Simulation summary

According to r2SCAN+rVV10, C₁₁H₁₅N₃O₃S [#2] has an electron density of states mass of 3.6 m_e, an effective density of conduction states at 300 K of 1.7e+20 per cm³, a distance to the next conduction band of 0.24 eV, a hole mass of 8.7 m_e, a hole density of states mass of 7.8 m_e and an effective density of valence states at 300 K of 5.5e+20 per cm³. At the r²SCAN level, La₂Zn₂Ge₃ [#63] shows a wavelength (dip in reflectance) of 490 nm and a reflectance (dip in reflectance) of 50 %. At the r²SCAN level, La₃RhO₇ [#63] shows an elastic constant (C44) of 44.5 GPa, an elastic constant (C55) of 66.8 GPa and an elastic constant (C66) of 43.2 GPa. At the r²SCAN level, TlFe₂Se₂ [#63] shows a gap slope with pressure of -15.4 meV/GPa, a calculated gap slope with log volume of 0.65 eV, a calculated least direct gap slope with log volume of 0.53 eV, a log moment slope with log volume of 0.18 and a hydrostatic bulk modulus of 41.9 GPa. According to r²SCAN, Ca₅InAl₂ [#140] has an energy of formation of -0.32 eV/atom. At the r2SCAN+rVV10 level, C11H12OS2 [P-1] shows an electron mass (at 19° from a) of 5.5 m_e and an electron mass (at 17° from c) of 17 m_e. At the r²SCAN level, HfWB₂ [#38] shows a mean Bader basin volume (Hf) of 11.6 Å³, a mean Bader basin volume (W) of 15.3 Å³ and a mean Bader basin volume (B) of 9.3 Å³. At the r2SCAN+rVV10 level, PbPaUS₆ [#163] shows a hole mass (in the ab plane) of 0.48 m_e and a hole mass (along c) of 0.37 m_e. According to r2SCAN+rVV10, C₆H₁₆N₂S₄W [#2] has a distance to the next valence band of 0.02 eV. At the r²SCAN level, CaSc₂MgAu₄ [#166] shows an energy of formation of -0.77 eV/atom. At the r²SCAN level, MgCdPtO₄ [#74] shows a mean electron mass of 0.48 m_e. At the r2SCAN+rVV10 level, Na₃ThBr₇ [#8] shows a mean Bader basin volume (Na) of 10.1 Å³, a mean Bader basin volume (Th) of 21.3 Å³ and a mean Bader basin volume (Br) of 40.9 Å³. According to r²SCAN, Y₅Pd₂Ga₄ [#55] has a states at the Fermi level of 0.56 per eV per atom. According to r²SCAN, Ag₂HgGeS₄ [#7] has an electron mass (at 5° from a) of 0.14 m_e and an electron mass (across that direction) of 0.15 m_e. At the r²SCAN level, Sc₃PdGe₃ [#12] shows an energy of formation of -0.92 eV/atom. According to r²SCAN, ZnMn₄S₈ [#216] has a mean Bader basin volume (Zn) of 13.3 Å³, a mean Bader basin volume (Mn) of 9.5 Å³ and a mean Bader basin volume (S) of 23.9 Å³. At the r²SCAN level, ScAsS [#129] shows a mean Bader basin volume (Sc) of 10.4 Å³, a mean Bader basin volume (As) of 20.6 Å³ and a mean Bader basin volume (S) of 23.5 Å³. At the r2SCAN+U+rVV10 level, C12H20Ca2CuN6O22 [P-1] shows a mean Bader basin volume (Ca) of 11.6 Å³, a mean Bader basin volume (Cu) of 9.9 Å³, a mean Bader basin volume (C) of 7.2 Å³, a mean Bader basin volume (O) of 16.1 Å³, a mean Bader basin volume (N) of 11.1 Å³ and a mean Bader basin volume (H) of 2.4 Å³. According to r²SCAN, LaCoIn₂ [#63] has a colour CIELAB (L*) of 77, a colour CIELAB (a*) of -1, a colour CIELAB (b*) of 1 and a colour CIELAB (C*) of 1. At the r2SCAN+rVV10 level, Ba₂BeNpSe₅ [#36] shows a band centre from the valence band top (filled shells, Se 4p) of -1.70 eV. At the r²SCAN level, CaNiPN [P4/nmm] shows a quadrupole coupling size (Ni) of 5.84 MHz, a highest NQR line (Ni) of 2.92 MHz, a field gradient Vzz (P) of -0.69 ×10²¹ V/m², a field gradient's asymmetry (P) of 0.00, a field gradient Vzz (N) of 1.84 ×10²¹ V/m² and a field gradient's asymmetry (N) of 0.00. According to r²SCAN, TbPdSb [P63/mmc] has a states at the Fermi level per eV per atom of its element (Tb 5d) of 0.61, a states at the Fermi level per eV per atom of its element (Pd 4d) of 0.11, a states at the Fermi level per eV per atom of its element (Sb 5s) of 0.011 and a states at the Fermi level per eV per atom of its element (Sb 5p) of 0.057. According to r2SCAN+rVV10, In2TaNb2S6 [R32] has a volume of 21.6 Å³/atom. At the r2SCAN+rVV10 level, BaPbMnS₃ [#63] shows a net moment of 0.00 μB/atom. At the r2SCAN+U+rVV10 level, Mg₂CrBr₆ [#12] shows a largest spin moment within a sphere of 3.58 μB. According to r²SCAN, C₃H₇O₂N [#2] has a r2SCAN gap without the coupling of 6.39 eV. According to r²SCAN, LiRhF₅ [#15] has an energy of formation of -2.13 eV/atom. At the r²SCAN level, Sc₂MgPt [#123] shows an interband ε2 (0.5 eV) of 102, an interband ε2 (0.75 eV) of 37, an interband ε2 (1 eV) of 24, an interband ε2 (1.25 eV) of 18, an interband ε2 (1.5 eV) of 14 and an interband ε2 (2 eV) of 13. According to r²SCAN, MgPt₆B₃ [#8] has a field gradient Vzz (Mg) of 1.16 ×10²¹ V/m², a field gradient's asymmetry (Mg) of 0.26, a quadrupole coupling size (Mg) of 5.60 MHz and a highest NQR line (Mg) of 1.66 MHz. At the r²SCAN level, Cs₂HfSe₃ [#63] shows a r2SCAN gap without the coupling of 1.91 eV. According to r²SCAN, Sc₄Ni₂RhZn [#166] has a unscreened plasma energy of free electrons of 4.71 eV, a lowest plasmon of 13.38 eV, a plasmonic quality −ε1/ε2 at 633 nm of 0.14, a sunlight absorbed by an opaque piece of 42 %, a daylight through a 10 nm film of 43 % and a width of hyperbolic range of 0.00 eV. At the r²SCAN level, KY₂AgS₄ [#63] shows a mean Bader charge (K) of 0.83 e, a mean Bader charge (Ag) of 0.26 e, a mean Bader charge (Y) of 2.04 e and a mean Bader charge (S) of -1.29 e.